crystal	space group	case	theory	remark	result
Sr<sub>3</sub>In<sub>2</sub>P<sub>4</sub>	Pnnm	indium on the phosphorus site, Wyckoff position 4g (0.25, 0.83, 0)	hybrid DFT (HSE06)	further charges may be stable	(+4/+1) thermodynamic transition level above the valence band edge 0.03 eV; (+4/+1) thermodynamic transition level below the conduction band edge 1.29 eV; (+1/0) thermodynamic transition level above the valence band edge 0.37 eV; donor ionization energy (+1/0) 0.96 eV; acceptor ionization energy (0/-1) 0.71 eV; (0/-1) thermodynamic transition level below the conduction band edge 0.61 eV
InAlTe<sub>3</sub>	Cc	aluminum vacancy	r2SCAN+rVV10 with HSE06 band edges	-	(-2/-3) thermodynamic transition level above the valence band edge 1.31 eV; (-2/-3) thermodynamic transition level below the conduction band edge 0.29 eV